{"formula": "Sc2Mg8Ag", "sg": "P4/mmm", "xc": "r2SCAN meta-GGA", "electron occupation of the 3d subshell per scandium atom": 2.3, "barycentre of the filled part of the Sc 3d band referenced to the Fermi energy [eV]": -0.93, "electron occupation of the 4d subshell per silver atom": 9.9, "barycentre of the filled part of the Ag 4d band referenced to the Fermi energy [eV]": -5.39}
{"formula": "La2NiIr3Al4", "sg": "P-4m2", "xc": "r2SCAN meta-GGA", "electron occupation of the 5d subshell per iridium atom": 8.2, "barycentre of the filled part of the Ir 5d band referenced to the Fermi energy [eV]": -2.91, "electron occupation of the 3p subshell per aluminum atom": 2.0, "barycentre of the filled part of the Al 3p band referenced to the Fermi energy [eV]": -3.42}
{"formula": "Na2ZnGeO4", "sg": "Pc", "xc": "r2SCAN meta-GGA", "electron occupation of the 3d subshell per zinc atom": 9.9, "band center ε_3d − E_VBM of occupied Zn states [eV]": -3.73, "electron occupation of the 4s subshell per germanium atom": 0.5, "band center ε_4s − E_VBM of occupied Ge states [eV]": -6.54, "electron occupation of the 4p subshell per germanium atom": 1.0, "band center ε_4p − E_VBM of occupied Ge states [eV]": -3.43}
{"formula": "Ta4SnGeC2", "sg": "P-6m2", "xc": "r2SCAN meta-GGA", "electron occupation of the 5d subshell per tantalum atom": 4.0, "barycentre of the filled part of the Ta 5d band referenced to the Fermi energy [eV]": -3.75, "electron occupation of the 5s subshell per tin atom": 1.4, "barycentre of the filled part of the Sn 5s band referenced to the Fermi energy [eV]": -8.38, "electron occupation of the 5p subshell per tin atom": 2.8, "barycentre of the filled part of the Sn 5p band referenced to the Fermi energy [eV]": -4.12}
{"formula": "Sc3PdAl3Si2", "sg": "P-62m", "xc": "r2SCAN meta-GGA", "electron occupation of the 3p subshell per silicon atom": 3.2, "barycentre of the filled part of the Si 3p band referenced to the Fermi energy [eV]": -3.48}
{"formula": "DyWO4Cl", "sg": "C2/m", "xc": "r2SCAN meta-GGA", "electron occupation of the 3p subshell per chlorine atom": 5.5, "band center ε_3p − E_VBM of occupied Cl states [eV]": -1.04}
{"formula": "YCu6Zn6", "sg": "Immm", "xc": "r2SCAN meta-GGA", "electron occupation of the 4d subshell per yttrium atom": 2.7, "barycentre of the filled part of the Y 4d band referenced to the Fermi energy [eV]": -2.47, "electron occupation of the 3d subshell per copper atom": 9.8, "barycentre of the filled part of the Cu 3d band referenced to the Fermi energy [eV]": -3.28, "electron occupation of the 3d subshell per zinc atom": 10, "barycentre of the filled part of the Zn 3d band referenced to the Fermi energy [eV]": -7.56}
{"formula": "Y6NiAs2", "sg": "P-62m", "xc": "r2SCAN meta-GGA", "electron occupation of the 4p subshell per arsenic atom": 3.9, "barycentre of the filled part of the As 4p band referenced to the Fermi energy [eV]": -3.35}
{"formula": "KYSnBr6", "sg": "P-31c", "xc": "r2SCAN+rVV10", "electron occupation of the 3p subshell per potassium atom": 6.0, "band center ε_3p − E_VBM of occupied K states [eV]": -12.62, "electron occupation of the 4d subshell per yttrium atom": 1.7, "electron occupation of the 5s subshell per tin atom": 2.0, "band center ε_5s − E_VBM of occupied Sn states [eV]": -4.59, "electron occupation of the 5p subshell per tin atom": 1.4}
{"formula": "phenakite-type LiZnAsO4", "xc": "r2SCAN meta-GGA", "electron occupation of the 2p subshell per oxygen atom": 5.1, "band center ε_2p − E_VBM of occupied O states [eV]": -2.27}
{"formula": "Ba2GeTe3", "sg": "C2/c", "xc": "r2SCAN+rVV10", "electron occupation of the 5p subshell per barium atom": 6.0, "band center ε_5p − E_VBM of occupied Ba states [eV]": -12.78, "electron occupation of the 4s subshell per germanium atom": 1.9, "band center ε_4s − E_VBM of occupied Ge states [eV]": -6.60, "electron occupation of the 4p subshell per germanium atom": 2.0, "electron occupation of the 5s subshell per tellurium atom": 1.8}
{"formula": "HfZrGe", "sg": "I4/mmm", "xc": "r2SCAN meta-GGA", "electron occupation of the 5d subshell per hafnium atom": 3.2, "barycentre of the filled part of the Hf 5d band referenced to the Fermi energy [eV]": -1.84, "electron occupation of the 4d subshell per zirconium atom": 3.0, "barycentre of the filled part of the Zr 4d band referenced to the Fermi energy [eV]": -1.73, "electron occupation of the 4s subshell per germanium atom": 1.3, "barycentre of the filled part of the Ge 4s band referenced to the Fermi energy [eV]": -8.93}
{"formula": "C13H12BF2N3", "sg": "P-1", "xc": "r2SCAN+rVV10", "electron occupation of the 2p subshell per carbon atom": 2.7, "band center ε_2p − E_VBM of occupied C states [eV]": -5.30, "electron occupation of the 1s subshell per hydrogen atom": 0.7, "band center ε_1s − E_VBM of occupied H states [eV]": -6.08, "electron occupation of the 2p subshell per boron atom": 1.0, "band center ε_2p − E_VBM of occupied B states [eV]": -7.38}
{"formula": "Rb2NaYBr6", "sg": "P2_1/c", "xc": "r2SCAN+rVV10", "electron occupation of the 4p subshell per rubidium atom": 6.0, "band center ε_4p − E_VBM of occupied Rb states [eV]": -8.79, "electron occupation of the 4d subshell per yttrium atom": 1.7, "electron occupation of the 4p subshell per bromine atom": 5.6, "band center ε_4p − E_VBM of occupied Br states [eV]": -0.90}
{"formula": "KNd(SO4)2", "sg": "P21/c", "xc": "r2SCAN meta-GGA", "electron occupation of the 2p subshell per oxygen atom": 4.9, "band center ε_2p − E_VBM of occupied O states [eV]": -2.74}
{"formula": "K4U3TiS8", "sg": "R-3m", "xc": "r2SCAN+rVV10", "electron occupation of the 3p subshell per potassium atom": 6.0, "barycentre of the filled part of the K 3p band referenced to the Fermi energy [eV]": -15.15, "electron occupation of the 6d subshell per uranium atom": 2.2, "electron occupation of the 5f subshell per uranium atom": 3.0, "barycentre of the filled part of the U 5f band referenced to the Fermi energy [eV]": -0.95, "electron occupation of the 3d subshell per titanium atom": 2.7}